Simulation summary

Q: What does PET-MAD-S 1.6 (machine-learned potential) give for a neutral germanium vacancy (site 1 of 3) in Ge5La2Pd3 in No. 15 (40-atom cell, from the pure elements)?
A: The formation energy is 1.09 eV.

Task: estimate the SevenNet-0 (machine-learned potential) result for a neutral cobalt vacancy in Al4Co2PtRu in No. 65 (32-atom cell, from the pure elements).
Answer: formation energy 1.05 eV